We ran DD-r2SCAN on Zr on Al's site next to interstitial H in wurtzite AlN (P63mc) (in its lowest form at each charge) (remark: not checked against measurements) and found that its P_min (q = 0), lowest principal value of the elastic dipole tensor P_ij (P > 0 for expansion) is 14.0 eV, its median of the three elastic dipole tensor eigenvalues for the defect with charge 0 (positive when the crystal tends to expand) is 14.7 eV and its largest principal value of the elastic dipole tensor in charge state 0 (positive for lattice expansion) is 19.0 eV. When an unsupported 6-cation-layer ZrO2 (101) slab cleaved from the tetragonal P42/nmc phase (indices based on a 3.6 × 3.6 × 5.2 Å unit cell, bare surfaces) is calculated with one-shot HSE06 on r2SCAN+rVV10 orbitals and geometries (remark: not checked against measurements), the surface formation energy (mean of both faces) is 1.16 J/m^2, the E − E(bulk monoclinic P21/c) is 371.4 meV per cation and the total energy of the corresponding bulk phase relative to the bulk m-phase (P21/c) is 96.6 meV per cation. When the gas-phase dissociation Mo(allyl)(CO) → Mo(CO) + allyl is calculated with r2SCAN-D4//ωB97X-D3(BJ) (remark: not checked against measurements; a ground state's spin is unsure), the bond dissociation energy (BDE) at 0 K is 2.79 eV. We ran scalar-relativistic LDA on an isolated neutral Cl–Hg atom pair (lowest electronic state found, relative to the separated-atom limit) (remark: not checked against measurements) and found that its pair potential V(r) at r = 1.3 Å is 39.20 eV, its pair potential V(r) at r = 1.4 Å is 24.93 eV, its pair potential V(r) at r = 1.5 Å is 15.41 eV, its pair potential V(r) at r = 1.6 Å is 9.080 eV, its pair potential V(r) at r = 1.8 Å is 2.197 eV and its pair potential V(r) at r = 2 Å is -0.576 eV. We ran LAK with a full core hole on r2SCAN geometries on an O atom (of a hydroxyl; neighbours Ga at 1.88 Å (which has 4 O), In at 2.18 Å (5 O); H at 0.988 Å; 0.99 Å from the defect) at interstitial H (charge +1; as a hydroxyl; nearest metals Ga at 2.3 Å, In at 2.8 Å, In at 2.9 Å, In at 3.2 Å and In at 3.3 Å) in underdense amorphous InGaZnO4 of density 5.53 g/cm³ (spectrum broadened by 1 eV, photon energies calibrated using the experimental ZnO peak) (remark: not checked against measurements; a learned potential made the glass) and found that its absolute height of the 1st of 4 peaks in the oxygen K-edge absorption spectrum is 0.89 Mb, its σ_abs at O K-edge peak 2 of 4 is 1.20 Mb, its photoabsorption cross-section σ at the 3rd of 4 O K-edge peaks is 1.16 Mb and its σ_abs at the 4th of 4 O K-edge maxima is 0.77 Mb. When the 180° wall between polar domains on the (31-40) plane of wurtzite MgSe (IDB* wall with one kink per 3.5 unit cells, moving by kink propagation) is calculated with r2SCAN+rVV10 (remark: this method missed its lab check), the dilation across the domain wall is 8 pm. We ran LDA on SrTiO3 perovskite ((001) film clamped to the lattice of SrIrO3, space group Ima2, pseudocubic axes a ≤ b) (remark: not checked against measurements; the cell is polar, so this may be a frozen ferroelectric's response; its symmetry isn't settled; omits the quantum motion that keeps real SrTiO3 non-polar) and found that its ionic polarisation using formal charges is 15.0 μC/cm2. When Ga3Zr2 (Fdd2) (r2SCAN-optimized geometry with lattice parameters c < a < b) is calculated with r²SCAN, the ρλ along the a axis at constant λ is 22.9 ×10⁻¹⁶ Ω m², the ρ₀λ product along b (constant mean free path approximation) is 26.8 ×10⁻¹⁶ Ω m², the product of bulk resistivity and electron mean free path for current along c, with constant mean free path is 13.7 ×10⁻¹⁶ Ω m² and the ρλ product (constant mean free path, from the direction-averaged conductivity) is 19.5 ×10⁻¹⁶ Ω m².